DFT results

r²SCAN gives the (11-1) facet of Li<sub>4</sub>O<sub>5</sub>Te (space group P-1) a surface energy of 0.8 J/m².

r2SCAN+rVV10 gives CdHgLi<sub>4</sub>S<sub>8</sub>Sn<sub>2</sub> (space group P1) a volume of 23 Å³ per atom.